Relaxed structures from a DFT study of these cases, among others:
- the reaction 1/2 H2(g) → H(surface) on Ge(110), with one H on each top Ge atom, after adsorbing 1.5 H per nm²
- the reaction H(g) → H(surface) on Ge(110), with one H on each top Ge atom, after adsorbing 1.5 H per nm²
- the removal of one surface atom as GeH2(g) on Ge(110), with one H on each top Ge atom, after adsorbing 1.5 H per nm²
- the removal of one surface atom as GeH4(g) on Ge(110), with one H on each top Ge atom, after adsorbing 1.5 H per nm²
- the removal of one surface atom as GeH(g) on Ge(110), with one H on each top Ge atom
- the reaction 1/2 H2(g) → H(surface) on Ge(110), with one H on each top Ge atom, after adsorbing 2.9 H per nm²
- the reaction H(g) → H(surface) on Ge(110), with one H on each top Ge atom, after adsorbing 2.9 H per nm²
- the removal of one surface atom as GeH2(g) on Ge(110), with one H on each top Ge atom, after adsorbing 2.9 H per nm²

They can include metastable forms and reference structures, such as a clean host or a free molecule. Learned potentials proposed many of the starting structures, and made any amorphous part.

The starting surface (Ge60H24), relaxed in r2SCAN+rVV10 with the first 24 atoms held:
84
Lattice="11.9997 0 0 0 11.3135 0 0 0 30" pbc="T T F"
H 2 0.518 2
H 6 0.518 2
H 10 0.518 2
H 0 3.724 2
H 4 3.724 2
H 8 3.724 2
H 2 6.175 2
H 6 6.175 2
H 10 6.175 2
H 0 9.381 2
H 4 9.381 2
H 8 9.381 2
Ge 2 1.414 3.253
Ge 6 1.414 3.253
Ge 10 1.414 3.253
Ge 0 2.828 3.253
Ge 4 2.828 3.253
Ge 8 2.828 3.253
Ge 2 7.071 3.253
Ge 6 7.071 3.253
Ge 10 7.071 3.253
Ge 0 8.485 3.253
Ge 4 8.485 3.253
Ge 8 8.485 3.253
Ge 1.999 -0.001 5.233
Ge -0.001 4.244 5.233
Ge 4 4.244 5.233
Ge 8 4.244 5.233
Ge 2 5.655 5.233
Ge 6 5.655 5.232
Ge 9.999 5.656 5.233
Ge 0 9.899 5.234
Ge 3.999 9.901 5.233
Ge 7.999 9.901 5.233
Ge 5.999 11.312 5.232
Ge 9.999 11.312 5.233
Ge 1.999 1.414 7.224
Ge 5.999 1.413 7.224
Ge 10 1.413 7.225
Ge -0.001 2.829 7.224
Ge 3.999 2.829 7.225
Ge 7.999 2.828 7.224
Ge 1.998 7.07 7.224
Ge 5.998 7.071 7.223
Ge 9.999 7.07 7.225
Ge 3.998 8.484 7.222
Ge 7.999 8.484 7.225
Ge 11.998 8.484 7.225
Ge 3.999 4.246 9.216
Ge 8 4.242 9.218
Ge 11.997 4.242 9.218
Ge 1.996 5.655 9.218
Ge 6 5.655 9.216
Ge 9.999 5.655 9.218
Ge 3.998 9.9 9.215
Ge 7.998 9.898 9.218
Ge 11.998 9.899 9.217
Ge 1.998 11.312 9.215
Ge 5.998 11.312 9.216
Ge 9.998 11.311 9.217
Ge 2.002 1.43 11.185
Ge 5.998 1.43 11.185
Ge 9.999 1.425 11.189
Ge -0.001 2.808 11.186
Ge 4 2.814 11.187
Ge 8 2.81 11.188
Ge 1.997 7.088 11.187
Ge 5.999 7.084 11.188
Ge 9.999 7.089 11.188
Ge 4 8.467 11.183
Ge 7.997 8.469 11.191
Ge 11.998 8.472 11.189
H 2.002 0.535 12.439
H 5.999 0.537 12.441
H 10.002 0.534 12.446
H 0.002 3.7 12.442
H 4.001 3.708 12.443
H 7.999 3.702 12.444
H 1.996 6.199 12.445
H 5.996 6.19 12.444
H 10 6.195 12.443
H 3.999 9.359 12.44
H 7.999 9.364 12.446
H 11.997 9.363 12.445

The surface at one coverage (Ge60H26), relaxed in r2SCAN+rVV10 with the first 24 atoms held:
86
Lattice="11.9997 0 0 0 11.3135 0 0 0 30" pbc="T T F"
H 2 0.518 2
H 6 0.518 2
H 10 0.518 2
H 0 3.724 2
H 4 3.724 2
H 8 3.724 2
H 2 6.175 2
H 6 6.175 2
H 10 6.175 2
H 0 9.381 2
H 4 9.381 2
H 8 9.381 2
Ge 2 1.414 3.253
Ge 6 1.414 3.253
Ge 10 1.414 3.253
Ge 0 2.828 3.253
Ge 4 2.828 3.253
Ge 8 2.828 3.253
Ge 2 7.071 3.253
Ge 6 7.071 3.253
Ge 10 7.071 3.253
Ge 0 8.485 3.253
Ge 4 8.485 3.253
Ge 8 8.485 3.253
Ge 5.996 -0.001 5.23
Ge 10.004 -0.001 5.23
Ge 0.004 4.245 5.233
Ge 3.996 4.245 5.233
Ge 8 4.247 5.228
Ge 2 5.657 5.233
Ge 5.999 5.653 5.236
Ge 10.001 5.653 5.236
Ge 0.001 9.901 5.232
Ge 3.999 9.901 5.232
Ge 8 9.91 5.216
Ge 2 11.311 5.233
Ge 2 1.402 7.231
Ge 5.993 1.427 7.21
Ge 10.007 1.427 7.21
Ge 0.009 2.831 7.224
Ge 3.991 2.831 7.224
Ge 8 2.826 7.21
Ge 2 7.07 7.226
Ge 6.003 7.077 7.225
Ge 9.997 7.077 7.224
Ge 0 8.482 7.221
Ge 4.001 8.482 7.221
Ge 8 8.489 7.187
Ge 8 9.957 9.12
Ge 5.993 0.018 9.198
Ge 10.008 0.018 9.198
Ge 8.001 4.237 9.198
Ge 4.005 4.255 9.213
Ge 11.996 4.255 9.213
Ge 2.001 5.666 9.226
Ge 6.016 5.661 9.218
Ge 9.985 5.661 9.218
Ge 4.02 9.89 9.216
Ge 11.981 9.89 9.216
Ge 2.001 11.281 9.22
H 8.001 9.043 10.357
Ge 2.001 1.416 11.171
Ge 6.002 1.437 11.176
Ge 9.999 1.437 11.176
Ge 0.008 2.807 11.176
Ge 3.994 2.807 11.175
Ge 8.001 2.821 11.176
Ge 2.001 7.121 11.186
Ge 4.044 8.466 11.195
Ge 11.957 8.466 11.195
Ge 5.902 6.874 11.334
Ge 10.099 6.874 11.334
H 5.363 5.796 12.302
H 10.638 5.796 12.302
H 2.001 0.542 12.439
H 6.01 0.53 12.423
H 9.991 0.53 12.422
H 0.028 3.674 12.448
H 3.973 3.673 12.448
H 8 3.728 12.424
H 2.001 6.223 12.439
Ge 8 7.542 12.405
H 4.033 9.37 12.443
H 11.968 9.371 12.443
H 7.999 9.041 12.709
H 8.001 6.809 13.757

The surface at one coverage (Ge60H28), relaxed in r2SCAN+rVV10 with the first 24 atoms held:
88
Lattice="11.9997 0 0 0 11.3135 0 0 0 30" pbc="T T F"
H 2 0.518 2
H 6 0.518 2
H 10 0.518 2
H 0 3.724 2
H 4 3.724 2
H 8 3.724 2
H 2 6.175 2
H 6 6.175 2
H 10 6.175 2
H 0 9.381 2
H 4 9.381 2
H 8 9.381 2
Ge 2 1.414 3.253
Ge 6 1.414 3.253
Ge 10 1.414 3.253
Ge 0 2.828 3.253
Ge 4 2.828 3.253
Ge 8 2.828 3.253
Ge 2 7.071 3.253
Ge 6 7.071 3.253
Ge 10 7.071 3.253
Ge 0 8.485 3.253
Ge 4 8.485 3.253
Ge 8 8.485 3.253
Ge 1.994 -0.001 5.237
Ge 6.006 -0.001 5.237
Ge 10 0.002 5.237
Ge 8.005 4.24 5.237
Ge 11.995 4.24 5.237
Ge 4 4.253 5.217
Ge 1.994 5.656 5.238
Ge 6.006 5.656 5.238
Ge 10 5.658 5.236
Ge 4 9.91 5.216
Ge 8.005 9.897 5.237
Ge 11.995 9.897 5.237
Ge 1.995 1.427 7.225
Ge 6.005 1.427 7.225
Ge 10 1.397 7.246
Ge 4 2.828 7.187
Ge 8.008 2.83 7.234
Ge 11.992 2.83 7.234
Ge 1.995 7.084 7.225
Ge 6.005 7.084 7.224
Ge 10 7.053 7.245
Ge 4 8.486 7.184
Ge 8.008 8.486 7.234
Ge 11.991 8.486 7.234
Ge 4 4.291 9.121
Ge 4 9.947 9.117
Ge 2.007 0.022 9.219
Ge 5.993 0.022 9.219
Ge 0.024 4.239 9.233
Ge 7.976 4.239 9.233
Ge 10 5.633 9.246
Ge 2.007 5.681 9.22
Ge 5.992 5.681 9.219
Ge 0.023 9.894 9.233
Ge 7.977 9.894 9.233
Ge 10 11.29 9.247
H 4.001 3.388 10.365
H 4 9.039 10.357
Ge 10 1.446 11.191
Ge 0.036 2.801 11.208
Ge 7.965 2.801 11.208
Ge 10 7.101 11.191
Ge 0.035 8.457 11.208
Ge 7.966 8.457 11.208
Ge 1.903 1.221 11.342
Ge 6.098 1.221 11.343
Ge 1.904 6.881 11.344
Ge 6.096 6.88 11.344
H 1.374 0.131 12.302
H 6.627 0.132 12.302
H 1.38 5.79 12.305
H 6.62 5.79 12.305
Ge 4 1.889 12.417
Ge 4 7.561 12.415
H 10 0.565 12.456
H 0.003 3.677 12.473
H 7.997 3.677 12.473
H 10 6.219 12.455
H -0.001 9.334 12.473
H 8 9.334 12.473
H 4 3.387 12.736
H 4 9.063 12.713
H 4 1.146 13.764
H 4 6.836 13.771

The surface at one coverage (Ge60H30), relaxed in r2SCAN+rVV10 with the first 24 atoms held:
90
Lattice="11.9997 0 0 0 11.3135 0 0 0 30" pbc="T T F"
H 2 0.518 2
H 6 0.518 2
H 10 0.518 2
H 0 3.724 2
H 4 3.724 2
H 8 3.724 2
H 2 6.175 2
H 6 6.175 2
H 10 6.175 2
H 0 9.381 2
H 4 9.381 2
H 8 9.381 2
Ge 2 1.414 3.253
Ge 6 1.414 3.253
Ge 10 1.414 3.253
Ge 0 2.828 3.253
Ge 4 2.828 3.253
Ge 8 2.828 3.253
Ge 2 7.071 3.253
Ge 6 7.071 3.253
Ge 10 7.071 3.253
Ge 0 8.485 3.253
Ge 4 8.485 3.253
Ge 8 8.485 3.253
Ge 2.004 0 5.234
Ge 0.001 4.243 5.231
Ge 4.001 4.245 5.233
Ge 7.995 4.242 5.234
Ge 2 5.658 5.239
Ge 5.999 5.659 5.234
Ge 9.998 5.652 5.227
Ge 0.003 9.903 5.229
Ge 4.002 9.899 5.235
Ge 7.999 9.898 5.243
Ge 6.001 11.312 5.235
Ge 9.998 11.31 5.232
Ge 2.007 1.417 7.225
Ge 5.996 1.403 7.233
Ge 9.993 1.415 7.22
Ge -0.001 2.822 7.217
Ge 4.007 2.83 7.224
Ge 7.994 2.825 7.225
Ge 2.001 7.076 7.234
Ge 5.999 7.07 7.23
Ge 10.002 7.075 7.207
Ge 0.001 8.489 7.216
Ge 4 8.489 7.232
Ge 8.001 8.481 7.242
Ge 2.005 0.01 9.223
Ge 9.992 0.015 9.217
Ge 0.003 4.237 9.201
Ge 4.002 4.246 9.213
Ge 8.004 4.238 9.217
Ge 1.997 5.647 9.216
Ge 10.007 5.633 9.163
Ge 6.013 5.654 9.22
Ge 3.989 9.888 9.237
Ge 8.015 9.89 9.245
Ge 11.995 9.944 9.171
Ge 6.002 11.298 9.231
H 10.025 6.535 10.412
H 11.978 9.062 10.43
Ge 1.992 1.423 11.213
Ge 5.99 1.438 11.19
Ge 10 1.437 11.193
Ge 0.001 2.822 11.175
Ge 3.991 2.816 11.186
Ge 7.996 2.816 11.195
Ge 5.994 7.078 11.192
Ge 3.973 8.427 11.192
Ge 2.119 6.871 11.31
Ge 7.762 8.735 11.386
H 0.782 7.503 11.698
H 7.061 9.83 12.218
H 10.009 0.533 12.443
H 0.004 3.716 12.431
H 7.999 3.716 12.446
H 2.476 5.851 12.402
H 5.981 6.182 12.447
H 10.892 8.858 12.446
H 5.972 0.586 12.471
H 4.007 3.691 12.453
H 4.023 9.303 12.457
H 9.878 6.623 12.827
Ge 9.612 8.124 12.825
H 1.255 10.032 12.929
Ge 1.83 0.1 13.242
H 3.192 11.245 13.909
H 0.889 0.809 14.215
H 9.207 8.55 14.237

The surface at one coverage (Ge60H32), relaxed in r2SCAN+rVV10 with the first 24 atoms held:
92
Lattice="11.9997 0 0 0 11.3135 0 0 0 30" pbc="T T F"
H 2 0.518 2
H 6 0.518 2
H 10 0.518 2
H 0 3.724 2
H 4 3.724 2
H 8 3.724 2
H 2 6.175 2
H 6 6.175 2
H 10 6.175 2
H 0 9.381 2
H 4 9.381 2
H 8 9.381 2
Ge 2 1.414 3.253
Ge 6 1.414 3.253
Ge 10 1.414 3.253
Ge 0 2.828 3.253
Ge 4 2.828 3.253
Ge 8 2.828 3.253
Ge 2 7.071 3.253
Ge 6 7.071 3.253
Ge 10 7.071 3.253
Ge 0 8.485 3.253
Ge 4 8.485 3.253
Ge 8 8.485 3.253
Ge 5.999 0.001 5.236
Ge 0.001 4.245 5.228
Ge 4.001 4.24 5.241
Ge 7.998 4.246 5.231
Ge 2.003 5.651 5.225
Ge 5.999 5.658 5.236
Ge 9.998 5.655 5.236
Ge 0.001 9.902 5.228
Ge 4.001 9.897 5.241
Ge 7.998 9.902 5.231
Ge 2.003 11.308 5.225
Ge 9.998 11.312 5.236
Ge 2.001 1.4 7.215
Ge 5.997 1.423 7.227
Ge 10.002 1.426 7.222
Ge 0.007 2.822 7.208
Ge 3.992 2.823 7.238
Ge 8.001 2.832 7.22
Ge 2.001 7.057 7.215
Ge 5.997 7.08 7.226
Ge 10.002 7.082 7.223
Ge 0.007 8.479 7.209
Ge 3.992 8.479 7.238
Ge 8.001 8.489 7.22
Ge 6 0 9.205
Ge 10.008 0.021 9.213
Ge 4.004 4.244 9.233
Ge 11.984 4.241 9.187
Ge 8.009 4.288 9.176
Ge 1.992 5.641 9.202
Ge 6 5.657 9.205
Ge 10.007 5.677 9.214
Ge 4.004 9.901 9.233
Ge 8.01 9.945 9.175
Ge 11.984 9.898 9.187
Ge 1.992 11.297 9.202
H 8.015 3.427 10.449
H 8.018 9.085 10.449
Ge 1.989 1.449 11.133
Ge 1.988 7.106 11.133
Ge 0.018 2.833 11.162
Ge 3.971 2.825 11.224
Ge 0.017 8.489 11.162
Ge 3.97 8.481 11.224
Ge 5.785 1.237 11.273
Ge 10.227 1.228 11.314
Ge 5.786 6.897 11.272
Ge 10.227 6.883 11.315
H 7.069 1.922 11.728
H 7.07 7.588 11.719
H 8.926 1.856 11.798
H 8.925 7.508 11.801
H 5.439 0.204 12.357
H 10.648 0.184 12.36
H 1.948 0.583 12.404
H 0.065 3.704 12.429
H 10.651 5.84 12.36
H 5.449 5.866 12.36
H 1.947 6.239 12.404
H 0.065 9.361 12.429
Ge 4.008 3.672 13.499
Ge 4.005 9.327 13.5
H 3.223 4.957 13.729
H 3.226 10.616 13.729
H 5.452 3.875 13.952
H 5.449 9.522 13.956
H 3.392 2.554 14.345
H 3.381 8.212 14.344

The surface at one coverage (Ge60H36), relaxed in r2SCAN+rVV10 with the first 24 atoms held:
96
Lattice="11.9997 0 0 0 11.3135 0 0 0 30" pbc="T T F"
H 2 0.518 2
H 6 0.518 2
H 10 0.518 2
H 0 3.724 2
H 4 3.724 2
H 8 3.724 2
H 2 6.175 2
H 6 6.175 2
H 10 6.175 2
H 0 9.381 2
H 4 9.381 2
H 8 9.381 2
Ge 2 1.414 3.253
Ge 6 1.414 3.253
Ge 10 1.414 3.253
Ge 0 2.828 3.253
Ge 4 2.828 3.253
Ge 8 2.828 3.253
Ge 2 7.071 3.253
Ge 6 7.071 3.253
Ge 10 7.071 3.253
Ge 0 8.485 3.253
Ge 4 8.485 3.253
Ge 8 8.485 3.253
Ge 5.998 0.003 5.237
Ge 0 4.249 5.226
Ge 4.004 4.239 5.242
Ge 7.994 4.241 5.24
Ge 2.008 5.652 5.228
Ge 5.998 5.66 5.237
Ge 9.991 5.655 5.23
Ge 0 9.905 5.226
Ge 4.004 9.896 5.242
Ge 7.994 9.898 5.24
Ge 2.008 11.308 5.228
Ge 9.991 11.312 5.229
Ge 2.012 1.41 7.216
Ge 5.995 1.417 7.231
Ge 9.989 1.424 7.209
Ge 0.007 2.8 7.186
Ge 7.989 2.84 7.248
Ge 2.012 7.066 7.216
Ge 5.996 7.074 7.232
Ge 9.989 7.081 7.21
Ge 0.007 8.457 7.187
Ge 7.99 8.497 7.248
Ge 4.005 2.837 7.252
Ge 4.005 8.493 7.252
Ge 11.996 4.23 9.134
Ge 10.024 5.619 9.147
Ge 11.996 9.887 9.134
Ge 10.024 11.276 9.147
Ge 6 0.03 9.241
Ge 7.994 4.272 9.242
Ge 1.978 5.64 9.191
Ge 6 5.687 9.241
Ge 7.994 9.93 9.242
Ge 1.978 11.297 9.192
Ge 3.99 4.262 9.255
Ge 3.99 9.918 9.256
H 10.148 0.804 10.425
H 11.944 3.384 10.416
H 10.148 6.46 10.425
H 11.943 9.041 10.416
Ge 2.11 1.247 11.249
Ge 5.991 1.499 11.197
Ge 3.956 2.83 11.242
Ge 2.108 6.903 11.248
Ge 5.992 7.156 11.197
Ge 3.956 8.484 11.243
H 9.198 2.108 11.328
Ge 7.928 2.967 11.293
H 9.199 7.766 11.327
Ge 7.929 8.624 11.292
H 0.791 1.921 11.637
H 0.791 7.579 11.634
H 2.413 0.239 12.366
H 2.408 5.894 12.366
H 5.974 0.619 12.459
H 5.978 6.276 12.459
H 8.739 0.004 12.981
H 8.743 5.664 12.97
Ge 8.133 4.304 13.304
Ge 8.127 9.956 13.307
Ge 3.783 3.717 13.501
Ge 3.771 9.371 13.501
H 4.407 5.089 13.722
H 4.41 10.734 13.732
H 2.306 3.771 13.891
H 2.292 9.441 13.876
H 6.808 4.525 14.02
H 6.799 10.174 14.017
H 9.081 3.566 14.248
H 9.071 9.214 14.253
H 4.482 2.7 14.406
H 4.449 8.342 14.411
